First-principles data

Crystal, Symmetry, System, Functional, Remark, Result, observed
K2BaOsO6, Pc, -, PBE, -, "computed smallest direct band-gap energy Eg,dir 1.44 eV", -
AgGaTe2, Pna2_1, -, r2SCAN, -, magnetic moment per atom 0.00 μ_B/atom, -
KBaSb, P-62m, -, r2SCAN+rVV10, -, atomic volume 40.1 A^3/atom, -
Sm3AuO6, P-1, -, HSE06, 4f levels left out, computed band-gap energy 3.58 eV, -
WS3, P2_1/m, -, r2SCAN+rVV10, -, calculated density 5.91 g/cm^3; energy relative to the most stable decomposition products 277 meV per atom; cohesive energy per atom 4.82 eV per atom; density of states at the Fermi level 0.15 per eV per atom, -
LiNiO2, C2/m, -, r2SCANh, -, atomic volume 8.2 A^3/atom, -
CaCO3, P321, -, PBE, -, calculated density 2.61 g/cm^3; energy relative to the most stable decomposition products 7 meV per atom; cohesive energy per atom 6.10 eV per atom, "CaCO3 (R-3c): cohesive energy = 2849.3 kJ/mol (298 K, enthalpy of atomisation at 298.15 K); CaCO3 (calcite (Iceland spar), R-3c): density = 2.7 g/cm³ (290 K)"
LiCo2, Fd-3m, -, PBE, -, largest local moment 1.69 μB; volume magnetization μ0M 0.96 T; abs((N_↑ − N_↓)/(N_↑ + N_↓)) at EF 65 %; energetic preference for ferromagnetism over the lowest-lying alternative ordering 108.6 meV per magnetic atom, -
Na2LiTaO4, P2/c, -, PBE, -, magnetic moment per atom 0.00 μ_B/atom, -
K2FeVO5, C2, -, r2SCAN+U, -, enthalpy of formation -2.13 eV per atom, -
Mn2Fe2O5F3, Amm2, "double counting: following, kelvin: 600", PBEsol+DMFT at 600 K, -, relative spectral weight of the magnetic ions at the poorer edge of that gap 30 %, -
NiB, P2_13, -, PBE, -, magnetic moment per atom 0.00 μ_B/atom, -